DFT results

| Compound | Space group | System | Method | Optimally tuned short-range exact-exchange fraction [%] | Quadratic spread of the Wannier function used to tune the functional [Å²] |
|---|---|---|---|---|---|
| K$_{3}$TlI$_{4}$ | Pm$\bar{3}$m | - | an optimally tuned hybrid (PBE-based) | 49.9 | 4.66 |
| Zn$_{2}$P$_{2}$S$_{6}$ | C2/m | - | an optimally tuned hybrid (PBE-based) | 28.1 | 2.18 |
| Sr$_{2}$ZnO$_{2}$Cl$_{2}$ | I4/mmm | - | an optimally tuned hybrid (PBE-based) | 24.5 | 1.31 |
| Li$_{2}$SnS$_{3}$ | Imm2 | - | an optimally tuned hybrid (PBE-based) | 34.7 | 1.90 |
| CsAlO$_{2}$ | Fd$\bar{3}$m | - | an optimally tuned hybrid (PBE-based) | 32.4 | 1.96 |
| Cs$_{2}$Sn$_{2}$O$_{3}$ | I2$_{1}$3 | - | an optimally tuned hybrid (PBE-based) | 43.0 | 1.95 |
| ThBrF$_{3}$ | Pnma | - | an optimally tuned hybrid (PBE-based) | 46.9 | 2.56 |
| LiBiMgCl$_{6}$ | R3 | - | an optimally tuned hybrid (PBE-based) | 40.6 | 1.33 |
| La2CuNbO6 | P21/c | - | an optimally tuned hybrid (PBE-based) | 28.5 | 2.50 |
| Zn$_{2}$Ga$_{2}$S$_{5}$ | P$\bar{4}$ | - | an optimally tuned hybrid (PBE-based) | 29.0 | 2.05 |
| CaPtF$_{6}$ | R$\bar{3}$ | permittivity: HSE06 | an optimally tuned hybrid (PBE-based, from HSE06's permittivity) | 41.9 | 2.42 |
| ZnBeS$_{2}$ | R3m | - | an optimally tuned hybrid (PBE-based) | 31.8 | 1.99 |
| NaYTiO$_{4}$ | P$\bar{4}$2$_{1}$m | - | an optimally tuned hybrid (PBE-based) | 25.4 | 1.25 |
| LiYO$_{2}$ | Pnma | - | an optimally tuned hybrid (PBE-based) | 29.1 | 1.13 |
| laurionite-type Ba(OH)I | - | - | an optimally tuned hybrid (PBE-based) | 49.1 | 2.73 |
| Zn(OH)$_{2}$ | Cmc2$_{1}$ | - | an optimally tuned hybrid (PBE-based) | 33.8 | 0.86 |